Computed values

Compound  Symmetry  System  Theory  Result  experimental value
Zr3ScSi4  Imm2  -  LDA  theoretical electronic band gap 0.00 eV  -
simple cubic antimony  -  -  PET-OMAD-S (machine-learned potential)  polycrystalline longitudinal sound velocity 3.820 km/s; polycrystalline transverse sound velocity 2.088 km/s; Debye temperature ΘD from the average sound velocity 226.5 K  Sb (R-3m): longitudinal speed of sound = 3420 m/s; Sb (rhombohedral, R-3m): Debye temperature = 211 K (0 K); Sb (α-As type, R-3m): transverse speed of sound = 1800 m/s, or 1.8 km/s
BaPbSr2Hf4O12  I4/mmm  +0.5% biaxial strain in the (001) plane  PBE  electron effective mass m* 0.82 m₀  -
TaKO2S  P4mm  -  PBEsol  electron effective mass m* 0.50 m₀  -